Computed values

[GW (G0W0 from r²SCAN)] Li2Ti4O9 (lithium titanium oxide) [P-3c1]: computed band gap = 5.0 eV
[r²SCAN] ordered BaGe0.5Si1.5O5 [P21]: energy of formation = -2.9 eV/atom
[G0W0 with the Bethe-Salpeter equation (from r²SCAN)] wolframite-type InNbO4 (remark: estimated for the indirect exciton, with the direct one at 4.64 eV): computed optical gap by G0W0 and the Bethe-Salpeter equation = 4.49 eV
[r²SCAN+rVV10] NaCu2Te2 (sodium copper telluride) [P-3m1]: volume = 23 Å³/atom
[r²SCAN+rVV10] sulvanite-type Cu3VTe4 [P-43m], (111) surface (remark: may be polar): surface energy = 0.7 J/m2
[Boltzmann equation in r²SCAN+U] Y2CrSbO7 [Imma]: share of the lattice thermal conductivity that is tunnelling between modes at 300 K by the Boltzmann equation in r2SCAN+U = 15.58 %, mean width of the phonons, as a share of their frequency, at 300 K by the Boltzmann equation in r2SCAN+U = 3.31 %
[Meep, on r²SCAN] CHf2O [R-3m]: wire-grid extinction ratio at 365 nm = 10.3 dB, wire-grid transmittance at 365 nm = 58 %
[r²SCAN] intermetallic LaZn5 [P6/mmm]: shear modulus = 40 GPa, Young's modulus = 102 GPa